Task: estimate the r2SCAN result for a Ga atom (bonded to 4 O; to 5 O without the defect; 2.56 Å from the defect) at an O vacancy (charge +2; the missing O was bonded to 3 In and 1 Ga; nearest metals In at 2.4 Å, In at 2.4 Å, In at 2.5 Å, Ga at 2.6 Å and Ga at 2.6 Å) in amorphous In-Ga-Zn-O (In:Ga:Zn = 2:3:1) (remark: not checked against measurements; a learned potential made the glass; includes a lasting rearrangement of the glass; without the cell's charged background, about 0.2 eV higher per unit of positive charge; with the core hole its sign may differ).
Answer: Ga 1s BE shift (initial state only) vs. mean Ga BE of the defect-free film -0.01 eV and initial-state Ga 1s core-level shift (CLS) from the same atom's binding energy in the pristine structure 0.07 eV

Task: estimate the r2SCAN result for a Ga atom (bonded to 5 O; 3.58 Å from the defect) at an O vacancy (charge +2; the missing O was bonded to 2 Ga and 1 Zn; nearest metals Zn at 1.9 Å, Ga at 1.9 Å, Ga at 3.0 Å, Zn at 3.3 Å and Ga at 3.5 Å) in non-crystalline Ga-Zn oxide of metal composition Ga:Zn = 2:1 (remark: not checked against measurements; a learned potential made the glass; without the cell's charged background, about 0.2 eV higher per unit of positive charge; with the core hole its sign may differ).
Answer: Ga 1s BE shift (initial state only) vs. mean Ga BE of the defect-free film -0.22 eV and initial-state Ga 1s core-level shift (CLS) from the same atom's binding energy in the pristine structure -0.20 eV

Task: estimate the r2SCAN result for a Ga atom (bonded to 4 O; 2.60 Å from the defect) at interstitial H (charge -1; as a hydroxyl; nearest metals Ga at 2.3 Å, Ga at 2.4 Å, Ga at 2.6 Å, Ga at 2.7 Å and Zn at 3.1 Å) in amorphous Ga-Zn oxide (Ga:Zn = 5:1) (remark: not checked against measurements; a learned potential made the glass; metals trap two of the electrons; without the cell's charged background, about 0.2 eV higher per unit of positive charge; with the core hole its sign may differ).
Answer: Ga 1s BE shift (initial state only) vs. mean Ga BE of the defect-free film 0.16 eV and initial-state Ga 1s core-level shift (CLS) from the same atom's binding energy in the pristine structure 0.02 eV

Q: What does r2SCAN give for a Ga atom (bonded to 5 O; 3.04 Å from the defect) at interstitial H (charge -1; as H on metal; nearest metals Ga at 1.7 Å, In at 1.9 Å, Ga at 3.0 Å, Ga at 3.3 Å and In at 3.3 Å) in non-crystalline In-Ga oxide of metal composition In:Ga = 1:2 (remark: not checked against measurements; a learned potential made the glass; usually not the lowest form at this charge; without the cell's charged background, about 0.2 eV higher per unit of positive charge; with the core hole its sign may differ)?
A: The Ga 1s BE shift (initial state only) vs. mean Ga BE of the defect-free film is 0.47 eV and the initial-state Ga 1s core-level shift (CLS) from the same atom's binding energy in the pristine structure is 0.12 eV.